{"formula": "Mo(110) slab with a p(2×1) array of O adatoms in threefold-coordinated hollows (½ monolayer)", "case": "surface Mo atom (bonded to O and 10 Mo, and to N of the adsorbate; 1.1 Å below the adsorbate-free surface's top heavy atom; one of 2 alike) beside reacted HfCp(NMe2)3 (split into C9H17HfN2 (on Mo and O) and C2H6N (on Mo)), areal coverage of 0.89 per square nanometer", "xc": "r²SCAN on r²SCAN+rVV10 geometries", "remark": "other products may be lower", "atoms-in-molecules (AIM) charge on Mo in the ground state [e]": 0.65, "final-state Bader charge of Mo, including the core-hole charge [e]": 0.20}